Computed values

Task: estimate the DFT (PBE) result for HfSi3C2Ge2 (P3m1) (at 3 GPa).
Answer: ΔV/V0 -2.386 %

Task: estimate the DFT (PBE) result for Pb8 S3 Se5 (P2/m, no. 10) (remark: doubtful: it includes the strain energy of another functional's geometry).
Answer: ΔHf -0.54 eV/atom